First-principles data

the reaction Ti(cyclo[CCHCHCHCH])Cl3* → TiCl3* + cyclo[CCHCHCHCH]* on Si/Ti-terminated Ti5Si3(0001) | harmonic transition-state theory on r2SCAN+rVV10//rev-vdW-DF2 (remark: the same calculation in rev-vdW-DF2 missed its lab check on barriers; run without spin, with rev-vdW-DF2's change with spin added; the program warned about an electronic state) | base-10 logarithm of the per-site reverse rate constant in s⁻¹ at 300 °C and unit coverages: 3.9
Si$_{3}$H$_{8}$* → SiH$_{3}$SiH$_{2}$SiH$_{2}$* + H* on Co/Si-terminated CoSi(100) with 1.9 (Cp) per nm² already adsorbed, 1.56 nm² cell | harmonic transition-state theory on r2SCAN+rVV10//rev-vdW-DF2 (remark: the same calculation in rev-vdW-DF2 missed its lab check on clean surfaces' barriers; an adsorbate has partly split; the slab's lower magnetic state isn't used) | base-10 logarithm of the per-site reverse rate constant in s⁻¹ at 300 °C and unit coverages: 4.7
reaction Ru(Cp)* → Ru(cyclo[CCHCHCHCH])* + H* on Al/Ru-terminated RuAl(110) | harmonic transition-state theory on rev-vdW-DF2 (remark: this method missed its lab check on barriers; an adsorbate's ring lies on the surface, and has nearly left its metal) | base-10 logarithm of the per-site reverse rate constant in s⁻¹ at 300 °C and unit coverages: 3.8
Ti(NH$_{2}$)(HI)I$_{2}$* → Ti(NH$_{2}$)I$_{2}$* + HI* on N/Ti-terminated TiN(100) | harmonic transition-state theory on r2SCAN+rVV10//rev-vdW-DF2 (remark: the same calculation in rev-vdW-DF2 missed its lab check on barriers; no saddle was found on the path) | base-10 logarithm of the per-site reverse rate constant in s⁻¹ at 300 °C and unit coverages: 13.1
reaction Mo((CH3)3CN)2Cl* + Al(CH3)3Cl* → Mo((CH3)3CN)2(CH3)Cl* + Al(CH3)2Cl* on Mo(110) | harmonic transition-state theory on r2SCAN+rVV10//rev-vdW-DF2 (remark: the same calculation in rev-vdW-DF2 missed its lab check on barriers; a ligand is bound by another atom than usual; the path may rise further; only an estimate, as no saddle converged; further bonds break past the saddle) | base-10 logarithm of the per-site reverse rate constant in s⁻¹ at 300 °C and unit coverages: -1.6
step HCOOH* → CHOH* + O* on DMPD-precovered Ru(0001) (1.3 DMPD/nm²), 1.59 nm² cell, dmpd: 2,4-dimethylpentadienyl | harmonic transition-state theory on r2SCAN+rVV10//rev-vdW-DF2 (remark: the same calculation in rev-vdW-DF2 missed its lab check on clean surfaces' barriers; an adsorbed state may be short-lived) | base-10 logarithm of the per-site reverse rate constant in s⁻¹ at 300 °C and unit coverages: 2.0
SiH$_{3}$CH$_{3}$* scission to SiH$_{2}$CH$_{3}$* + H* on Si-terminated PtSi (011) (axis convention b < a < c) precovered by 17.7 Pt nm⁻², 1.58 nm² cell | harmonic transition-state theory on optB88-vdW//rev-vdW-DF2 (remark: the same calculation in rev-vdW-DF2 missed its lab check on clean surfaces' barriers; an adsorbed state may be short-lived; no saddle was found on the path) | base-10 logarithm of the per-site reverse rate constant in s⁻¹ at 300 °C and unit coverages: 5.7
reaction SiH3Cl* → SiH2Cl* + H* on Si-terminated MnP-type RhSi(011) (axes b < a < c) precovered with 4.4 CH2CHCH2 per nm², 1.58 nm² cell | harmonic transition-state theory on RPBE//rev-vdW-DF2 (remark: the layer rearranges into a higher form than its reference, and a lower one may exist; DFT didn't follow the whole path) | base-10 logarithm of the per-site reverse rate constant in s⁻¹ at 300 °C and unit coverages: 1.3 | decadic logarithm of the reactive sticking coefficient at 300 °C in the absence of blocking by the layer: -17.1
SiH$_{2}$I$_{2}$* dissociation into SiH$_{2}$I* and I* on Si-terminated Mo$_{3}$Si(110) with 8.9 preadsorbed Cl atoms per nm², 1.35 nm² cell | harmonic transition-state theory on rev-vdW-DF2 (remark: this method missed its lab check on clean surfaces' barriers; the layer rearranges into a higher form than its reference, and a lower one may exist) | base-10 logarithm of the per-site reverse rate constant in s⁻¹ at 300 °C and unit coverages: -0.1 | decadic logarithm of the reactive sticking coefficient at 300 °C in the absence of blocking by the layer: -27.3
reaction Al(CH3)3* → Al(CH3)2* + CH3* on Al/Ni-terminated NiAl(110) precovered with 2.4 dmap per nm², 1.64 nm² cell, dmap: 1-dimethylamino-2-propoxide | harmonic transition-state theory on RPBE//rev-vdW-DF2 (remark: the layer rearranges into a higher form than its reference, and a lower one may exist; the layer rearranges into a lower form than its reference; the layer has a lower arrangement that the search missed; the saddle has no imaginary mode on a rigid slab) | base-10 logarithm of the per-site reverse rate constant in s⁻¹ at 300 °C and unit coverages: 4.4
reaction SiH3CH3* → CH3* + SiH3* on Ru/Si-terminated CsCl-type RuSi(110) precovered with 7.2 Cl per nm², 0.97 nm² cell | harmonic transition-state theory on r2SCAN+rVV10//rev-vdW-DF2 (remark: the same calculation in rev-vdW-DF2 missed its lab check on clean surfaces' barriers; the surface itself rearranges; the layer rearranges into a higher form than its reference, and a lower one may exist; the barrier may be too high, as the path starts above the reactants' lowest state) | base-10 logarithm of the per-site reverse rate constant in s⁻¹ at 300 °C and unit coverages: 4.0
iodine loss from adsorbed SiBr$_{3}$I (SiBr$_{3}$I* → SiBr$_{3}$* + I*) on the Si/Ti-terminated C54-TiSi$_{2}$(131) slab with bulk axes a < b < c | harmonic transition-state theory on RPBE//rev-vdW-DF2 (remark: it probably has a faster way to split; no saddle, as the path falls straight to the products) | base-10 logarithm of the per-site reverse rate constant in s⁻¹ at 300 °C and unit coverages: 0.1 | log10 of the reactive sticking coefficient at 300 °C: 0.0
bond scission in SiH$_{3}$SiHSiH$_{3}$* to give SiH$_{3}$SiH* and SiH$_{3}$* on NiSi(010) with a mixed Ni–Si termination (axis convention b < a < c) | harmonic transition-state theory on optB88-vdW//rev-vdW-DF2 (remark: the same calculation in rev-vdW-DF2 missed its lab check on barriers; a pose with a barely broken bond is lower; the surface itself rearranges) | base-10 logarithm of the per-site reverse rate constant in s⁻¹ at 300 °C and unit coverages: 7.3
the reaction SiH4* + F* → SiH3* + HF* on Si-terminated tetragonal MoSi2(112) precovered with 16.9 F per nm², 1.24 nm² cell | harmonic transition-state theory on r2SCAN+rVV10//rev-vdW-DF2 (remark: the same calculation in rev-vdW-DF2 missed its lab check on clean surfaces' barriers; the surface itself rearranges; the layer rearranges into a higher form than its reference, and a lower one may exist; the layer has a lower arrangement that the search missed; the layer rearranges into a lower form than its reference; may include a further rebuilding of the surface; the barrier may be too low, as DFT didn't follow the whole path) | base-10 logarithm of the per-site reverse rate constant in s⁻¹ at 300 °C and unit coverages: -1.4
surface reaction Ta(NH)Cl$_{4}$* → TaCl$_{4}$* + NH* on the N termination of ε-phase TaN(10-11) | harmonic transition-state theory on RPBE//rev-vdW-DF2 (remark: the saddle has no imaginary mode on a rigid slab; the barrier may be too low, as DFT didn't follow the whole path) | base-10 logarithm of the per-site reverse rate constant in s⁻¹ at 300 °C and unit coverages: 1.2
SiI$_{3}$OCH$_{3}$* dissociation into SiI$_{2}$OCH$_{3}$* and I* on Si-terminated NbSi$_{2}$(10-12) with 11.7 preadsorbed O atoms per nm², 1.53 nm² cell | harmonic transition-state theory on r2SCAN+rVV10//rev-vdW-DF2 (remark: the same calculation in rev-vdW-DF2 missed its lab check on clean surfaces' barriers; the surface itself rearranges; the layer rearranges into a lower form than its reference; the layer rearranges into a higher form than its reference, and a lower one may exist; the layer has a lower arrangement that the search missed; may include a further rebuilding of the surface) | base-10 logarithm of the per-site reverse rate constant in s⁻¹ at 300 °C and unit coverages: -7.5
ALD surface step N$_{2}$H$_{4}$* + Cl* → NH$_{2}$NH* + HCl* on Ir(111) with 7.8 nm⁻² of preadsorbed Cl, 1.03 nm² cell | harmonic transition-state theory on RPBE//rev-vdW-DF2 (remark: the barrier may be too high, as the path starts above the reactants' lowest state; the layer rearranges into a higher form than its reference, and a lower one may exist; the search may have missed a lower arrangement of the layer) | base-10 logarithm of the per-site reverse rate constant in s⁻¹ at 300 °C and unit coverages: 8.4
MoO2(NH2)Br2* → MoO2(HBr)(NH)Br* on the Mo/N-terminated β-Mo2N(001) surface | harmonic transition-state theory on r2SCAN+rVV10//rev-vdW-DF2 (remark: the same calculation in rev-vdW-DF2 missed its lab check on barriers) | log₁₀ of the backward rate constant k$_{b}$ (s⁻¹) at 300 °C: 11.9
loss of the CH$_{3}$CH(CH$_{2}$)CH$_{3}$ ligand from adsorbed Al(CH$_{3}$CH(CH$_{2}$)CH$_{3}$)(Cp) to form surface-bound Al(Cp) and CH$_{3}$CH(CH$_{2}$)CH$_{3}$ species on Al/Ir-terminated IrAl(110) | harmonic transition-state theory on RPBE//rev-vdW-DF2 (remark: the barrier may be far too high, as the top wasn't joined to the reactant; no saddle, as the path falls straight to the products) | base-10 logarithm of the per-site reverse rate constant in s⁻¹ at 300 °C and unit coverages: 1.8
the reaction Ir(cyclo[CCHCHCHCH])* → Ir* + cyclo[CCHCHCHCH]* on Si-terminated IrSi(011) (axes b < a < c) precovered with 15.3 Si per nm², 1.57 nm² cell | harmonic transition-state theory on r2SCAN+rVV10//rev-vdW-DF2 (remark: the same calculation in rev-vdW-DF2 missed its lab check on clean surfaces' barriers; the surface itself rearranges; an adsorbed state may be short-lived; the saddle has no imaginary mode on a rigid slab; the layer is metastable) | base-10 logarithm of the per-site reverse rate constant in s⁻¹ at 300 °C and unit coverages: -0.6
the reaction NH3* + Cl* → NH2* + HCl* on Al-terminated Ni2Al3(10-11) | harmonic transition-state theory on RPBE//rev-vdW-DF2 | base-10 logarithm of the per-site reverse rate constant in s⁻¹ at 300 °C and unit coverages: 8.2
SiH$_{3}$N(CH$_{3}$)$_{2}$* dissociation to SiH$_{2}$N(CH$_{3}$)$_{2}$* + H* on the CoSi$_{2}$(110) surface exposing both Co and Si | harmonic transition-state theory on optB88-vdW//rev-vdW-DF2 (remark: the same calculation in rev-vdW-DF2 missed its lab check on barriers; it probably has a faster way to split; DFT didn't follow the whole path) | base-10 logarithm of the per-site reverse rate constant in s⁻¹ at 300 °C and unit coverages: 6.1 | log10 of the reactive sticking coefficient at 300 °C: 0.0
the reaction Hf(NH3)Br2* → Hf(NH3)Br* + Br* on Hf/N-terminated HfN(100) | harmonic transition-state theory on RPBE//rev-vdW-DF2 (remark: a lower minimum than the products' lies just after the saddle) | base-10 logarithm of the per-site reverse rate constant in s⁻¹ at 300 °C and unit coverages: 9.9
H$_{2}$O* → OH* + H* on Rh(211) with 1.7 hfac ligands per nm² preadsorbed, 1.78 nm² cell, hfac: hexafluoroacetylacetonate | harmonic transition-state theory on optB88-vdW//rev-vdW-DF2 (remark: the same calculation in rev-vdW-DF2 missed its lab check on clean surfaces' barriers; the layer has a lower arrangement that the search missed; counts from the reactant's rearranged layer; the search may have missed a lower arrangement of the layer) | base-10 logarithm of the per-site reverse rate constant in s⁻¹ at 300 °C and unit coverages: 3.0
the reaction SiH4* → SiH3* + H* on Si-terminated tetragonal WSi2(112) precovered with 18.5 W per nm², 1.24 nm² cell | harmonic transition-state theory on r2SCAN+rVV10//rev-vdW-DF2 (remark: the same calculation in rev-vdW-DF2 missed its lab check on clean surfaces' barriers; an adsorbed state may be short-lived; the surface itself rearranges; the layer rearranges into a higher form than its reference, and a lower one may exist; the layer is metastable; only an estimate, as no saddle converged) | base-10 logarithm of the per-site reverse rate constant in s⁻¹ at 300 °C and unit coverages: -1.2
loss of one Cl atom from adsorbed Zn(C$_{2}$H$_{5}$)$_{2}$Cl to the W(110) surface, leaving Zn(C$_{2}$H$_{5}$)$_{2}$* and Cl* | harmonic transition-state theory on r2SCAN+rVV10//rev-vdW-DF2 (remark: the same calculation in rev-vdW-DF2 missed its lab check on barriers; no saddle, as the path falls straight to the products) | base-10 logarithm of the per-site reverse rate constant in s⁻¹ at 300 °C and unit coverages: -3.7
reaction Al(CH3)3* → Al(CH3)2* + CH3* on Al-terminated θ-CuAl2(001) precovered with 3.8 (Cp) per nm², 1.83 nm² cell | harmonic transition-state theory on RPBE//rev-vdW-DF2 (remark: the surface itself rearranges; an adsorbed state may be short-lived; the barrier may be far too high, as the path may not begin at the reactant's lowest pose; the layer rearranges into a higher form than its reference, and a lower one may exist; the search may have missed a lower arrangement of the layer) | base-10 logarithm of the per-site reverse rate constant in s⁻¹ at 300 °C and unit coverages: 7.3
reaction Sc(MeCp)2* → Sc(cyclo[C(CH2)CHCHCHCH])(MeCp)* + H* on Sc/Si-terminated ScSi(010) (axes c < a < b) | harmonic transition-state theory on RPBE//rev-vdW-DF2 (remark: the barrier may be too low, as DFT didn't follow the whole path) | base-10 logarithm of the per-site reverse rate constant in s⁻¹ at 300 °C and unit coverages: 4.5
reaction Pt(MeCp)(CH3)3* → Pt(cyclo[C(CH2)CHCHCHCH])(CH3)3* + H* on Pt(111) | harmonic transition-state theory on optB88-vdW//rev-vdW-DF2 (remark: the same calculation in rev-vdW-DF2 missed its lab check on barriers; an adsorbate's ring lies on the surface, and has nearly left its metal) | base-10 logarithm of the per-site reverse rate constant in s⁻¹ at 300 °C and unit coverages: -2.4
reaction Al(CH3CH(CH2)CH3)3* + ZrCpCl3* → Al(CH3CH(CH2)CH3)3Cl* + ZrCpCl2* on Al-terminated D023-ZrAl3(110) | harmonic transition-state theory on RPBE//rev-vdW-DF2 (remark: only an estimate, as no saddle converged; a reactant or product has no intact minimum) | base-10 logarithm of the per-site reverse rate constant in s⁻¹ at 300 °C and unit coverages: 3.1